When chalcopyrite LiInS2 (I-42d) is calculated with HSEsol+SOC, the computed Eg (direct) is 3.255 eV and the directional harmonic mean hole mass ⟨1/mh*⟩⁻¹ is 0.595 m_0. Experimentally, LiInS2 (orthorhombic, Pna21) has a band gap of 3.57 eV.

We ran HSE06 on Ir2CuPtAl4 (C222, no. 21) and found that its bulk modulus K is 203 GPa.

When CaMg6Sc (P-6m2) is calculated with PBEsol, the average volume per atom is 24.1 Å³ per atom.

When Ta3NbGa4 (Cm) is calculated with PBEsol, the ΔEf is -0.28 eV/atom.

We ran r2SCAN+D3(BJ) on GaSnSe3 (P-31m) (-0.75% biaxial strain in the (0001) plane) and found that its average volume per atom is 25.6 Å³ per atom.

We ran MACE-MPA-0 (machine-learned potential) on Al4GeO8 (C2/m, no. 12) (uniaxial strain ∥ [100]: -1%) and found that its total energy per atom referenced to zero strain is 0.542 meV/atom and its uniaxial stress (tension positive) is -1.629 GPa.

When Al4AsSe3 (I4/mmm, no. 139) (at the lattice parameters of Al4AsS3) is calculated with r2SCAN (remark: without LO-TO splitting), the highest-frequency Γ mode without LO–TO splitting is 288 cm⁻¹.

We ran HSE06 on Si5C (P3m1, no. 156) (+0.8% (0001) biaxial strain) (remark: without LO-TO splitting) and found that its highest-frequency Γ mode without LO–TO splitting is 756 cm⁻¹.

We ran r2SCAN on Hf2NbC3 (P-3m1, no. 164) (uniaxial strain ∥ [0001]: +1.6%) and found that its computed electronic band gap is 0.00 eV.

When ordered Mg0.25Cd0.25Zn0.5Se0.5S0.5 (C2, no. 5) is calculated with PBEsol, the mean clamped-ion dielectric constant is 6.140 and the static refractive index n(0) averaged over directions is 2.478.

When La8Se11S (Pm) is calculated with MACE-MPA-0+D3(BJ) (machine-learned potential), the Hill shear modulus is 31.78 GPa, the Young's modulus E in the Hill approximation is 82.13 GPa, the highest zone-center phonon frequency of the computed cell is 233.2 cm⁻¹, the energy relative to the composition-weighted average of La2S3 and La2Se3 in their Pnma forms is 1.370 meV/atom, the Poisson's ratio νH in the Hill approximation is 0.292 and the longitudinal wave speed cL in a polycrystal is 4.189 km/s.

We ran r2SCAN on La4Pd2Zn2BC (I4/mmm, no. 139) and found that its average volume per atom is 23.3 Å³ per atom.